Computed values

Calculations on a Cl atom (bonded to 3 Ir of the surface) of reacted SiMeCl3 (split into CH3Cl2Si (on Ir) and Cl (on Ir)) on Ir(111) (clean surface) (adsorbed at an areal density of 0.98/nm²) with r2SCAN ΔSCF on r2SCAN+rVV10 geometries (remark: not checked against measurements; other products may be lower) yield a core-level Cl 2p3/2 binding-energy shift (relative to Cl bonded to Si in gaseous SiMeCl3, after adding the adsorbate-free surface's work function) of -1.97 eV, an initial-state part of the Cl 2p3/2 shift (relative to Cl bonded to Si in gaseous SiMeCl3, after adding the adsorbate-free surface's work function) of 1.75 eV and a final-state (screening) part of the Cl 2p3/2 shift (relative to Cl bonded to Si in gaseous SiMeCl3, after adding the adsorbate-free surface's work function) of -3.72 eV.

With PBEsol ΔSCF on r2SCAN+rVV10 geometries, we obtain for a Cl atom (in Cl3Hf; bonded to Hf, and to Al of the surface) of the adsorbed product of the step O-H* + HfCl4 → O-HfCl3* + HCl on amorphous Al2O3 surface with OH at an areal density of 7.2 nm⁻² (adsorbed at an areal density of 0.90/nm²) (remark: not checked against measurements; one small patch, and a learned potential made the glass; the surface is metastable, as it has a lower form; the product may have lower forms) a core-level Cl 2p3/2 binding-energy shift (relative to Cl bonded to Hf in gaseous HfCl4) of -2.52 eV.

Calculations on a Cl atom (in Cl3HOW; bonded to W; accepting an H bond from O) of the adsorbed product of the step O-WCl4* + H2O → O-WCl3(OH)* + HCl (earlier: WCl5 binds at O-H and loses Cl as HCl) on OH-terminated α-cristobalite SiO2(101) bearing 4.9 single Si–OH groups per square nanometer (adsorbed at an areal density of 0.61/nm²) with PBEsol ΔSCF on r2SCAN+rVV10 geometries (remark: not checked against measurements; the product may have lower forms) yield a core-level Cl 2p3/2 binding-energy shift (relative to Cl bonded to H in gaseous HCl) of -2.99 eV.

With PBEsol ΔSCF on r2SCAN+rVV10 geometries, we obtain for a Cl atom (in Cl4W; bonded to W, and to Mo of the surface; one of 2 alike) of the adsorbed product of the step WCl5 → WCl4* + Cl* on Mo(110) (clean surface) (adsorbed at an areal density of 0.89/nm²) (remark: not checked against measurements; the product may have lower forms) a core-level Cl 2p3/2 binding-energy shift (relative to Cl bonded to H in gaseous HCl, after adding the adsorbate-free surface's work function) of -3.55 eV.

Calculations on a Cl atom (in Cl2Ge; bonded to Ge) of reacted GeCl4 (split into Cl2Ge (on O and Ru) and 2 × Cl (on Ru)) on Ru(0001) surface with a 1/4 ML p(2×2) oxygen adlayer in hcp hollow sites (adsorbed at an areal density of 0.99/nm²) with r2SCAN ΔSCF on r2SCAN+rVV10 geometries (remark: not checked against measurements; other products may be lower) yield a core-level Cl 2p3/2 binding-energy shift (relative to Cl bonded to Ge in gaseous GeCl4, after adding the adsorbate-free surface's work function) of -2.84 eV, an initial-state part of the Cl 2p3/2 shift (relative to Cl bonded to Ge in gaseous GeCl4, after adding the adsorbate-free surface's work function) of -0.58 eV and a final-state (screening) part of the Cl 2p3/2 shift (relative to Cl bonded to Ge in gaseous GeCl4, after adding the adsorbate-free surface's work function) of -2.26 eV.

With PBEsol ΔSCF on r2SCAN+rVV10 geometries, we obtain for a Cl atom (bonded to Ti) of intact adsorbed TiCl4 on bare monoclinic HfO2(-111) (coverage 0.76 per nm²) (remark: not checked against measurements) a core-level Cl 2p3/2 binding-energy shift (relative to Cl bonded to Ti in gaseous TiCl4) of -1.69 eV.